Computed values

AlCl adsorbed on the Al/Ni termination of NiAl(110); rev-vdW-DF2; shortest Al-Ni distance (adsorbate Al, surface Ni) 2.35 Å; shortest Al_ads–Al_surf distance 2.79 Å; Al–Cl bond length in the adsorbate 2.10 Å